DFT results

RPBE//rev-vdW-DF2 gives the elementary step CNH* + * → NH* + C* on Mo(321) (remark: not checked against measurements) a reaction energy for separately adsorbed reactants and products of -0.73 eV.
optB88-vdW//rev-vdW-DF2 predicts that the reaction Ru(cymene)(chd)* → Ru(cyclo[CH2CHCHCHCHCH])(cymene)* + H* on Ru(0001) (chd: 1,3-cyclohexadiene, cymene: p-cymene) (remark: this method puts whole depositions too far uphill) has a reaction energy for separately adsorbed reactants and products of -2.28 eV.